- gas-phase conversion of Pt(CH3)2(CO)2 to Pt(HCOO)(CH3)(CO)2 via protonolysis by HCOOH with release of CH4: ωB97X-D3(BJ) activation entropy at 298 K and 1 bar (from separated reactants, singlet path) -170.8 J/(mol K), zero-point contribution to the activation enthalpy (from separated reactants, singlet path) -9.0 kJ/mol